Q: What does rev-vdW-DF2//r²SCAN+rVV10 give for the etch step *MoCl3 + *Cl → MoCl4(g) (the Mo is an adatom, and takes Cl from the terrace) on Mo(110) with 3.6 Cl per nm² on its terrace (1.12 nm² cell) (remark: not checked against measurements)?
A: The reaction energy with the product kept adsorbed in its lowest-energy geometry found is -0.12 eV.